DFT results

1. akimotoite (MgSiO3) [R-3], (0001) surface, 18.3 Å film: GGA-PBE electron affinity (EA) 1.1 eV
2. α-cristobalite SiO2 [P41212], (001) surface, 7.0 Å film: HSE06@PBE VBM depth below vacuum 9.5 eV [measured: SiO2 (amorphous): ionisation energy = 9.4 eV]
3. In2AlGaO6 [R3], neutral Ga vacancy, 40-atom cell: PBEsol+D3 net μ<sub>spin</sub> per cell 3 μ_B, highest spin magnetic moment among all atomic sites 0.331 μ_B
4. SnSi3 [Fmm2], (100) surface, 8.1 Å film, hydrogen-capped: GLLB-SC calculated E<sub>gap</sub> 2.0 eV
5. (110) CsCl-type GdCd surface, 5.3 Å film: r²SCAN (remark: doubtful: it includes the strain energy of another functional's geometry) E<sub>surf</sub> 1.0 J/m2
6. ZrNbS<sub>3</sub>Te [P3m1]: rev-vdW-DF2 near-Fermi-level density of states (DOS, window half-width ≈ 0.4 eV) 0.748 states/eV per atom
7. RbBiTe2 [P63/mmc], neutral Bi vacancy, 32-atom cell: GGA-PBEsol average outward relaxation of the first-neighbor shell around the defect -0.050 Å, largest host-atom relaxation distance 0.057 Å
8. iridarsenite (IrAs<sub>2</sub>) [P2<sub>1</sub>/c], (010) surface plane, 12.2 Å film: r²SCAN ⟨d<sub>NN</sub>⟩ 2.409 Å, film thickness t from the outermost nuclear positions 10.90 Å, shortest interatomic distance 2.306 Å